Computed values

Compound  Space group  Theory  Remark  Enthalpy of formation [eV per atom]
HfZr2Pt2NiAl3  Imm2, No. 44  SevenNet-l3i5 (machine-learned potential)  -  -0.9
Mg4HfZrFe2Rh8  I4/mmm  DFT (PBEsol)  -  -0.5
ScHI2  R3m, No. 160  DFT (PBEsol)  doubtful: it includes the strain energy of another functional's geometry  -1.4
C8H4Cr2Se8P2  Cmce  rVV10  -  0.6